{"compound": "monoclinic HfO2", "space_group": "P21/c", "system": "(In_Hf–F_O) defect complex", "method": "PBE0", "binding energy of the complex (energy cost of separating the pair) for (F_O-In_Hf)^{+} formed from F_O^{+} + In_Hf^{0} [eV]": 0.31, "binding energy of the complex (energy cost of separating the pair) for (F_O-In_Hf)^{0} formed from F_O^{+} + In_Hf^{-} [eV]": 0.55, "binding energy of the complex (energy cost of separating the pair) for (F_O-In_Hf)^{2-} formed from F_O^{-} + In_Hf^{-} [eV]": 1.27}